monoclinic Al₃CoCuNi (space group Pm), under biaxial strain of -0.75% in the (010) plane by DFT-PBE -> D(E) averaged from about 0.4 eV below to about 0.4 eV above EF 0.379 states/eV per atom, spin polarisation near the Fermi level -7.73 %, maximum local spin moment 0.621 μ_B
B7N4P3 (space group R3m), +0.75% biaxial strain in the (0001) plane by DFT-PBE -> D(E) averaged from about 0.4 eV below to about 0.4 eV above EF 0.033 states/eV per atom
monoclinic As₅NiOs₃Sb₃ (space group Pm), under biaxial strain of -3% in the (001) plane by optB88-vdW (remark: doubtful) -> D(E) averaged from about 0.4 eV below to about 0.4 eV above EF 0.260 states/eV per atom
TiRu2IrO8 (space group Cmm2) by DFT (LDA) -> D(E) averaged from about 0.4 eV below to about 0.4 eV above EF 0.548 states/eV per atom
rhombohedral CSi₆ (space group R3m), [112̄0] axis strained uniaxially by -0.75% by DFT-PBE -> D(E) averaged from about 0.4 eV below to about 0.4 eV above EF 0.093 states/eV per atom
trigonal Hf₃Se₈Te₂V₂ (space group P3m1), uniaxially strained by +1.5% along [11̄00], zero transverse strain by DFT (LDA) -> D(E) averaged from about 0.4 eV below to about 0.4 eV above EF 0.497 states/eV per atom, spin polarisation near the Fermi level 56.87 %, maximum local spin moment 1.430 μ_B
orthorhombic Mo₃S₆Se₂Ta (space group Imm2), [100] axis strained uniaxially by -2% by GFN1-xTB (tight binding) -> D(E) averaged from about 0.4 eV below to about 0.4 eV above EF 0.356 states/eV per atom
orthorhombic MoNb₂Se₈W (space group Imm2), under biaxial strain of +1% in the (010) plane by PBE+D3(BJ) (remark: doubtful) -> D(E) averaged from about 0.4 eV below to about 0.4 eV above EF 0.394 states/eV per atom
orthorhombic HfO₈TiW₂ (space group Cmm2), +1.5% biaxial strain parallel to (001), zero out-of-plane strain by revPBE -> D(E) averaged from about 0.4 eV below to about 0.4 eV above EF 0.453 states/eV per atom, ΔE vs. the undeformed cell 8.033 meV atom⁻¹, direction-averaged in-plane stress σip (positive for tension) 7.103 GPa
FePt3Pd2 (space group Pmmm) by WC (remark: doubtful: the average over energy may be far from the value at the Fermi level itself, and can even change the other way) -> D(E) averaged from about 0.4 eV below to about 0.4 eV above EF 1.170 states/eV per atom, spin polarisation near the Fermi level -12.17 %
rhombohedral Nb₆Zn₇ (space group R3̄m), under biaxial strain of -4.5% in the (0001) plane by DFT (LDA) -> D(E) averaged from about 0.4 eV below to about 0.4 eV above EF 0.625 states/eV per atom, direction-averaged in-plane stress σip (positive for tension) -17.86 GPa
Sc2Mo4Al3C3 (space group Cmcm) by DFT-r2SCAN -> D(E) averaged from about 0.4 eV below to about 0.4 eV above EF 0.550 states/eV per atom